With transition-state theory on optB88-vdW//r2SCAN+rVV10, we obtain for the reaction O-H* + Hf(NMe2)4 → O-Hf(NMe2)3* + HNMe2 (Hf(NMe2)4 = tetrakis(dimethylamido)hafnium) at a full inhibitor layer of pyrrole (bound by pyrrole + OH* → C4H4N* + H2O; 3.3 per nm²), less one molecule per cell, on amorphous HfO₂ with 6.7 OH per 100 Å² of surface (10 Pa gas pressure, 1.19 nm² cell) (remark: not checked against measurements; one patch of a glass that a learned potential made; the top may be a constrained point on the way into the layer; with estimated vibrations) a log₁₀ of the net reaction rate per surface site (s⁻¹) at 150 °C, side reactions ignored of 4.1, a log₁₀ of the net reaction rate per surface site (s⁻¹) at 250 °C, side reactions ignored of 3.7 and a log₁₀ of the net reaction rate per surface site (s⁻¹) at 350 °C, side reactions ignored of 2.3.
With transition-state theory on rev-vdW-DF2//r2SCAN+rVV10, we obtain for MoO2Cl2 adsorbed on a full inhibitor layer of iodoethane (bound by EtI → C2H5* + I*; 1.7 per nm²), less one molecule per cell, on TiN (100), bare (1.78 nm² surface unit cell) (remark: not checked against measurements; its electronic state is in doubt; the inhibitors move aside, over an unknown barrier; with estimated vibrations) an Arrhenius activation energy of molecular desorption at 400 °C of 3.80 eV, a log10 of the molecular desorption rate constant in s⁻¹ at 250 °C of -17.5, a log10 of the molecular desorption rate constant in s⁻¹ at 400 °C of -9.3 and a log10 of the molecular desorption rate constant in s⁻¹ at 550 °C of -4.1.
Calculations on HfCl4 adsorbed on a full inhibitor layer of imidazole (bound by imidazole → C3H3N2* + ½ H2; 6.1 per nm²) on clean Cu(111) surface (1.48 nm² surface unit cell) with r2SCAN+rVV10 yield a nearest-neighbour distance from the molecule's Hf to inhibitor H of 3.16 angstrom, a precursor Hf height above the top non-hydrogen atom of the undisturbed layer of 3.1 angstrom and a net Bader charge on the adsorbed molecule of -0.16 e.
With optB88-vdW//r2SCAN+rVV10, we obtain for the reaction [C6H5N]H* + HfCp(OMe)3 → [C6H5N]Hf(C5H5)(OMe)2* + MeOH (HfCp(OMe)3 = (cyclopentadienyl)trimethoxohafnium) at a full inhibitor layer of aniline (bound by aniline → C6H6N* + ½ H2; 2.7 per nm²) on clean W(110) surface (1.48 nm² surface unit cell) (remark: not checked against measurements) a transition-state energy referenced to the reactants at infinite separation of 0.08 eV, an activation energy from the adsorbed state of 1.11 eV, an energy change of reaction from isolated reactants to adsorbed products of -0.14 eV and an overall reaction energy, separated reactants to separated products of 0.28 eV.
With optB88-vdW//r2SCAN+rVV10, we obtain for H2 adsorbed on a full inhibitor layer of HCOOH (bound by HCOOH → CHO2* + ½ H2; 7.2 per nm²) on clean Mo(110) surface (1.54 nm² surface unit cell) (remark: r2SCAN+rVV10 missed its lab check on layers' densities and losses) an energy of molecular adsorption, with negative values meaning bound of -0.13 eV.
Calculations on the reaction [C8H17O3P]H* + HfCp(NMe2)3 → [C8H17O3P]Hf(C5H5)(NMe2)2* + HNMe2 (HfCp(NMe2)3 = (cyclopentadienyl)tris(dimethylamido)hafnium) at a full inhibitor layer of octylphosphonic acid (bound by OctPO3H2 + OH* → PC8H18O3* + H2O; 4.1 per nm²), less one molecule per cell, on amorphous SiO₂ with 4.1 OH per 100 Å² of surface (1.45 nm² surface unit cell) with r2SCAN+rVV10 (remark: not checked against measurements; one patch of a glass that a learned potential made; the reference layer relaxed to a lower form; the slab has a lower form) yield an overall reaction energy, separated reactants to separated products of -0.85 eV.
With transition-state theory on rev-vdW-DF2//r2SCAN+rVV10, we obtain for bis(cyclopentadienyl)nickel adsorbed on a full inhibitor layer of (dimethylamino)trimethylsilane (bound by SiMe3(NMe2) → SiC5H14N* + ½ H2; 1.9 per nm²) on clean Ru(0001) surface (10 Pa gas pressure, 1.57 nm² cell) (remark: not checked against measurements; with estimated vibrations) a log10 of the equilibrium fractional coverage of the molecular (non-dissociated) precursor state at 250 °C, ignoring its reactions of -9.4.
With rev-vdW-DF2//r2SCAN+rVV10, we obtain for the reaction WOCl4 → WOCl3* + Cl* at a full inhibitor layer of aniline (bound by aniline + OH* → C6H6N* + H2O; 4.5 per nm²), less one molecule per cell, on amorphous Al₂O₃ with 7.2 OH per 100 Å² of surface (1.11 nm² surface unit cell) (remark: not checked against measurements; one patch of a glass that a learned potential made; the slab has a lower form) an energy change of reaction from isolated reactants to adsorbed products of 1.24 eV.
With transition-state theory on rev-vdW-DF2//r2SCAN+rVV10 (no better than guessing on published processes), we obtain for the initial uptake of tricarbonyl(trimethylenemethane)ruthenium with no inhibitor on H-terminated Si(100)-(2×1) (one H per dimer atom) vs. a-SiO₂ (4.1 OH/nm²) (10 Pa precursor partial pressure) (remark: this method missed its lab check on sticking probabilities; first steps on ideal surfaces, not a film's selectivity; one patch of a glass that a learned potential made; the limits are for a further step that takes 1 s or no time; the reference surface relaxed to a lower form; the slab has a lower form; this approach missed its lab check on selectivity; uptake on H-terminated Si is rough) a lower limit of the log10 uptake rate ratio (H-terminated Si/SiO₂) at 350 °C of -5.4.
Calculations on the reaction Si-H* + MoO2Cl2 → Si-MoO2Cl* + HCl on Si(110):H with one Si–H bond per top-layer atom (10 Pa gas pressure, 1.25 nm² cell) with transition-state theory on optB88-vdW//r2SCAN+rVV10 (remark: r2SCAN+rVV10 missed its lab check on sticking probabilities; a higher saddle may lie on the way; a spin crossing wasn't calculated; an unconfirmed saddle; from a constrained structure, not a true saddle; the product isn't quite the equation's) yield a log₁₀ of the net reaction rate per surface site (s⁻¹) at 150 °C, side reactions ignored of -15.9, a log₁₀ of the net reaction rate per surface site (s⁻¹) at 250 °C, side reactions ignored of -12.8, a log₁₀ of the net reaction rate per surface site (s⁻¹) at 350 °C, side reactions ignored of -10.7 and a log₁₀ of the net reaction rate per surface site (s⁻¹) at 450 °C, side reactions ignored of -9.2.
Calculations on the reaction Cl* + Hf(NMe2)4 → NMe2* + HfCl(NMe2)3 (Hf(NMe2)4 = tetrakis(dimethylamido)hafnium) on β-Si₃N₄(0001) surface with 6.0 Cl atoms and 6.0 NH groups per nm² (1.50 nm² surface unit cell) with r2SCAN+rVV10 yield a Hf–Cl separation at the saddle point for the bond that forms of 2.73 angstrom, a N–Si separation at the saddle point for the bond that forms of 2.37 angstrom, a dTS(Cl–Si) of the bond cleaved in the reaction of 2.32 angstrom, a dTS(Hf–N) of the bond cleaved in the reaction of 2.22 angstrom, a lower bound for the imaginary normal-mode frequency of the first-order saddle point of 58 cm-1 and a zero-point energy correction to the transition-state energy relative to the separated reactants of 0.15 eV.